Simulation summary

At the HSE06 level, Ba2Ru4As3P (Amm2) shows a computed electronic band gap of 0.00 eV. According to HSE06+D3, trigonal Ga7AlTe2Se6 (P3m1) (P = 2 GPa) has a computed electronic band gap of 1.30 eV. According to HSE06, HfSnPt2S8 (P2/m) (-1% biaxial strain in the (001) plane) has a computed electronic band gap of 0.62 eV. According to PBEsol, orthorhombic SrPb3Zr2S4Te4 (Amm2) has a computed electronic band gap of 0.20 eV. At the PBEsol level, tetragonal LuTi2FeN (P4/mmm) (P = 3 GPa) shows a computed electronic band gap of 0.00 eV. At the PBEsol level, μ-Nb6Co7 (R-3m) (under uniaxial strain of +2% in the [0001] direction) shows a computed electronic band gap of 0.00 eV. According to N12-SX, In5GaSe6 (Cm) (+2% biaxial strain in the (001) plane) has a computed electronic band gap of 0.89 eV. At the HSE06 level, In2CuVS4 (Amm2) shows a computed electronic band gap of 0.00 eV.